First-principles data

surface reaction SiH$_{4}$(ads) + Br(ads) → SiH$_{3}$(ads) + HBr(ads) on Si-terminated hexagonal MoSi$_{2}$(10$\bar{1}$1)
functional: harmonic transition-state theory on optB88-vdW//rev-vdW-DF2
remark: the same calculation in rev-vdW-DF2 missed its lab check on barriers; the surface itself rearranges
log₁₀(k$_{1}$/s⁻¹), forward step, per site with θ = 1 for each adsorbed reactant, T = 200 °C: -6.6
log₁₀(k$_{1}$/s⁻¹), forward step, per site with θ = 1 for each adsorbed reactant, T = 300 °C: -3.4
log₁₀(k$_{1}$/s⁻¹), forward step, per site with θ = 1 for each adsorbed reactant, T = 400 °C: -1.1

shorted capacitor of polar (Pca21) Hf0.5Zr0.5O2 (001) on Ti-ended TiN(111) and under Ta-ended TaN(111), 8 cation planes thick, ordered alloy, rock-salt TiN and rock-salt TaN strained to fit the film, abrupt single-domain model, polarization counted from cubic fluorite, at the bottom electrode
functional: r2SCAN+rVV10
remark: this method missed its lab check; an electrode reconstructed; includes any change in the interface's bonding
change in electron barrier height on polarisation reversal (pointing away from the electrode minus towards it): 0.67 eV
effective screening length λ: 0.054 Å

H$_{3}$O⁺-promoted acid hydrolysis of the Si-Br bond of the halogen-etched Si model cluster Si(SiH$_{3}$)$_{3}$-Br in water, 1 further explicit water, etchant at 1 mol/L, associative path
functional: ωB97M-V/SMD//B3LYP-D4
remark: this method missed its lab check; rough, as its top isn't a saddle; with so few waters the barrier may be far off
activation free energy at 25 °C (largest rise from the reactants or any earlier minimum): 116.0 kJ/mol
log10 of the pseudo-first-order Eyring rate constant per bond in s⁻¹ at 25 °C and 1 mol/L etchant: -7.5
per-bond log_10(k$_{TST}$/L mol⁻¹ s⁻¹) at 25 °C in the dilute limit: -7.5

clean Nb(110) single-crystal surface, ordered monolayer of the phosphonic acid C6H7O3P (R-PO(OH)2 → RPO3H* + ½ H2, R = phenyl)
functional: r2SCAN+rVV10 on rev-vdW-DF2 geometries
remark: not checked against measurements; a small difference, which magnifies errors; at one density or more, a packing that reacted further is lower, so the layer may not last
differential reaction energy per molecule from 4.34 to 5.21 molecules/nm² (negative = favorable): -0.4 eV

dissociation of adsorbed Ni(PF$_{3}$)$_{4}$ into adsorbed Ni(PF$_{3}$)$_{3}$ and PF$_{3}$ on Ni/Si-terminated NiSi(010) (lattice parameters b < a < c)
functional: r2SCAN+rVV10//rev-vdW-DF2
remark: this method puts whole depositions too far uphill; the surface itself rearranges
reaction energy for separately adsorbed reactants and products: -1.76 eV

solid In(tBu)3, molecular crystal, SG P21/c, 4 f.u./primitive cell
functional: r2SCAN-D4//rev-vdW-DF2
remark: the same calculation in rev-vdW-DF2 missed its lab check on differences between like compounds
Δ$_{sub}$H at 298 K: 82.2 kJ/mol

α-cristobalite SiO$_{2}$(101) slab with a surface F density of 4.9 atoms/nm², N atom (bonded to 2 H and N, and to Si of the surface) of intact adsorbed N2H4, adsorbed at a surface density of 0.61 × 10¹⁴ per cm²
functional: HSE06 ΔSCF on r2SCAN+rVV10 geometries
remark: not checked against measurements
ΔE$_{B}$(N 1s) relative to N coordinated by 2 H and one N in N$_{2}$H$_{4}$ gas: 2.07 eV

Ru$_{2}$Al$_{3}$ [I4/mmm], Ti diffusion by exchange with a vacancy, on the Ru sublattice, in a pair with one Ru vacancy
functional: RPBE on r2SCAN geometries
remark: the same calculation in r2SCAN missed its lab check; a structure wasn't relaxed in its final electronic state; an upper bound
extrinsic diffusion activation energy (fixed vacancy concentration): 2.84 eV

SiO$_{2}$/GaN(1$\bar{1}$00), Ga atom (bonded to 3 N at 1.93 to 1.96 Å; 1.9 Å from the defect's centre; 4.4 Å into the GaN from the interface) (the lower in binding energy of 2 such) at an N vacancy (charge +1; 3.4 Å into the GaN from the interface) in a stack
functional: r2SCAN ΔSCF on HSE06 geometries
remark: atoms' shifts narrowly missed their lab check; one small model of the interface
Ga 2p XPS peak shift towards higher binding energy from the mean peak position inside defect-free GaN: 0.50 eV

hexagonal La2O3 [P-3m1], Si on La's site next to Sr on La's site, charge 0, atom: Si with 4 O at 1.65 to 1.67 Å, part of the defect
functional: PBEsol ΔSCF on r2SCAN geometries
remark: such values missed their lab check; the frozen core may make Si's shifts 10 to 20% too large
Si 2p core-level shift with respect to Si_La in the +1 charge state: -0.14 eV

HI on acac-precovered Rh(111) (1.9 acac/nm²), 1.57 nm² cell, acac: acetylacetonate
functional: rev-vdW-DF2
remark: this method missed its lab check on clean surfaces; an adsorbed state may be short-lived; the clean surface's cell may differ in width
coverage-induced change in adsorption energy from the clean surface (positive if weaker): 0.08 eV

originally bare cubic-phase TaN(100) in which 2.6 N per nm² were replaced by 3 F apiece, removal of one surface atom as NF3(g), lateral cell area of 0.77 nm²
functional: RPBE//r2SCAN+rVV10
remark: not checked against measurements; an upper bound; r2SCAN+rVV10's magnetism here may be an artefact; the starting surface has a lower form
energy required for removal at the least strongly held site found, any ligands being taken from the surface: 11.71 eV

ordered Ga$_{0.5}$Al$_{0.5}$Sb [P$\bar{4}$m2], Sb-site I (I$_{\mathrm{Sb}}$), ordered alloy
functional: HSE06
minimum I–Al interatomic distance in charge state 0: 2.78 Å
displacement of I from the lattice site in charge state 0: 0.08 Å

ordered AlSb$_{0.125}$As$_{0.875}$ [F$\bar{4}$3m], Al-site Pd (Pd$_{\mathrm{Al}}$), ordered alloy, 16e site, 3 As + 1 Sb neighbours at a mean 2.49 Å
functional: HSE06
minimum Pd–As interatomic distance in charge state +1: 2.43 Å
displacement of Pd from the lattice site in charge state +1: 0.23 Å
minimum Pd–As interatomic distance in charge state 0: 2.44 Å
displacement of Pd from the lattice site in charge state 0: 0.22 Å
minimum Pd–As interatomic distance in charge state -1: 2.43 Å
displacement of Pd from the lattice site in charge state -1: 0.24 Å

gallium arsenide, As-site N paired with the H interstitial (N$_{\mathrm{As}}$–H$_{\mathrm{i}}$), charge 0, C3v symmetry, local vibrational mode: the 3rd highest of 4, 2-fold degenerate
functional: r2SCAN
harmonic vibrational frequency: 453 cm^-1
vibrational wavenumber in the harmonic approximation using a cell with 64 sites and a single k point: 457 cm^-1
harmonic wavenumber with deuterium substituted for the hydrogen atom of the defect: 441 cm^-1
harmonic LVM frequency (defect nitrogen as ¹⁵N instead of ¹⁴N): 439 cm^-1

indium phosphide [F$\bar{4}$3m], Ni substituting for In at the P core of a 90° Shockley partial, Burgers vector 1/6⟨112⟩, line along ⟨110⟩, glide plane (111), core structure: glide set, with the double-period reconstruction, one defect per 16.7 Å of line
functional: r2SCAN
remark: not checked against measurements
Fermi level above the bulk VBM at which the defect in the bulk changes between charge states 0 and -1: 0.40 eV